DFT results

compound, theory, remark, log₁₀ of the upper-bound high-pressure-limit rate coefficient in s⁻¹ at 200 °C, log₁₀ of the upper-bound high-pressure-limit rate coefficient in s⁻¹ at 300 °C, log₁₀ of the upper-bound high-pressure-limit rate coefficient in s⁻¹ at 400 °C
gas-phase reaction CuCp(OH2) → CuCp + H2O, a collision-limit estimate on ωB97M-V//PBE0-D3(BJ), not checked against measurements, 7.4, 9.0, 10.0
gas-phase reaction AlF3(OMe2) → AlF3 + Me2O, a collision-limit estimate on ωB97M(2)//PBE0-D3(BJ), not checked against measurements, 1.3, 4.2, 6.1